DFT (PBEsol) run on GaB4As3PSb [P1], -1.6% uniaxial strain along [100] finished: static dielectric constant = 11.9